- Bi2InPd6, (10-10)-oriented film, around 13 Å in thickness, indices relative to the ordered structure's axes: SCAN+rVV10 E_vac − EF 4.51 eV
- GaCuAuSc (space group F-43m), (110) surface, 4.5 Å thick film: r2SCAN+SOC E_vac − EF 3.99 eV
- Y8Ti, (100) film, about 10 Å thick ({110} on the underlying cubic axes), with Sc for the outermost Y: HSE06 hybrid DFT E_vac − EF 3.40 eV
- CuPdCa3, (010)-oriented film, around 8 Å in thickness, indices relative to the ordered structure's axes: HSE06 hybrid DFT (remark: doubtful: this k-mesh is coarse for a metal) E_vac − EF 2.94 eV
- Ni5Zn2As (space group I4/mmm), (100) surface, 5.4 Å film: r2SCAN+rVV10 E_vac − EF 4.79 eV
- Sn2Ga3AgCa3 (space group P-62m), (10-10) surface, 18.8 Å thick film: DFT (PBEsol) E_vac − EF 3.23 eV
- ZrRh5Al4, (101) film, about 9 Å thick (on the ordered crystal's own axes), with Mg for the outermost Al: HSE06 hybrid DFT E_vac − EF 3.51 eV
- vanadium tetraphosphide, (001)-oriented film, t ≈ 8 Å, outermost P atoms replaced with Sb: MGGAC E_vac − EF 4.93 eV
- UCu2Si2 (space group I4/mmm), (100) surface, 7.8 Å film: r2SCAN meta-GGA E_vac − EF 3.91 eV
- FeTa5 (space group P4/mmm), (101) surface, 9.1 Å thick film: DFT (PBEsol) E_vac − EF 3.80 eV
- Al2Au2Sr, (100)-oriented film, ca. 9 Å thick, in the ordered crystal's own setting, outermost Al sites occupied by In: GAM E_vac − EF 3.78 eV
- VMo2Se5Te (space group Cm), freestanding sheet, 2-layer: BEEF-vdW (remark: doubtful) E_vac − EF 5.60 eV
- AlGaTi4N2 (space group P-6m2), (11-20) surface, 7.4 Å thick film: DFT-LDA E_vac − EF 3.08 eV
- SnInPd4Ca2, (10-10)-oriented film, t ≈ 8 Å, outermost Ca atoms replaced with Eu: HSE12s E_vac − EF 3.22 eV
- Mg2YIn3 (space group Cmmm), (100) surface, 6.8 Å film: MS0 E_vac − EF 3.67 eV
- In3NiPd (space group P-3m1), (11-20) surface, 4.4 Å thick film: r2SCAN meta-GGA E_vac − EF 4.40 eV